## α-cristobalite SiO2(101) with 4.9 single silanols per nm², band of the Si-O stretch of OH bonded to Si (mixed with the motion of the slab's own bonds; 3 modes per cell) at the reacting site after the step O-H* + SiMe3(NMe2) → O-SiMe3* + HNMe2, 1.6 nm² cell
HSE06-D3(BJ) results
remark: not checked against measurements; the product may have lower forms
out-of-plane IR intensity per cell: 67 km/mol